Calculated properties

formula  system  functional  remark  result
tetragonal (P42/nmc) phase of Hf0.5Zr0.5O2 doped with Fe on 12.5% of cation sites, with 3.12% of the O sites vacant for charge compensation  stress-free, one quasi-random Hf14Zr14Fe4O62 cell  r2SCAN+rVV10  the tetragonal cell is distorted, and is tetragonal only on average  Born effective charge Z* of Fe (average) 3.52 e; Born effective charge Z* of Hf (average) 5.26 e; Born effective charge Z* of Zr (average) 5.35 e; Born effective charge Z* of O (average) -2.62 e
tetragonal (P42/nmc) HfO2 with Fe on 12.5% of the cation sites and compensating vacancies on 3.12% of the O sites  stress-free, one quasi-random Hf28Fe4O62 cell  r2SCAN+rVV10  the tetragonal cell is distorted, and is tetragonal only on average  Born effective charge Z* of Fe (average) 3.50 e; Born effective charge Z* of Hf (average) 5.24 e; Born effective charge Z* of O (average) -2.59 e